Simulation summary

crystal  symmetry  system  theory  remark  result
cubic ruthenium monosilicide (RuSi)  No. 221  V_Si–He complex, He next to 8 Ru and 6 Si  r2SCAN  not checked against measurements  vacancy trapping energy of interstitial helium neglecting zero-point energy (positive when trapping is favorable) 4.53 eV; E_bind(He_i–vacancy) incl. ZPE (attraction positive) 4.56 eV
cubic cobalt aluminide (CoAl)  No. 221  V_Al–He complex, He next to 8 Co and 6 Al  RPBE on rescaled r2SCAN geometries  not checked against measurements; run without spin, though r2SCAN would give the crystal moments  vacancy trapping energy of interstitial helium neglecting zero-point energy (positive when trapping is favorable) 3.56 eV; energy released when the vacancy captures an interstitial He atom (positive if exothermic, with r²SCAN zero-point correction) 3.57 eV
orthorhombic rhodium silicide (RhSi)  No. 62  V_Rh–He complex, He next to 6 Si and 4 Rh  PBEsol on rescaled r2SCAN geometries  not checked against measurements  vacancy trapping energy of interstitial helium neglecting zero-point energy (positive when trapping is favorable) 2.16 eV; energy released when the vacancy captures an interstitial He atom (positive if exothermic, with r²SCAN zero-point correction) 2.19 eV